First-principles data

At the r²SCAN on HSE06 geometries level, Fe at the Ga position adjacent to a missing N atom (FeGa–VN) in wurtzite gallium nitride in P6_3mc, no. 186 (charge +2, spin 2, about Cs symmetry, nucleus: Ga with 4 N at 1.94 to 1.97 Å, 3.03 Å from the atom with the most spin, mean of 2 alike) shows a CQ(⁶⁹Ga) of 6.56 MHz and an atomic spin population (Voronoi partitioning) of 0.008 electrons.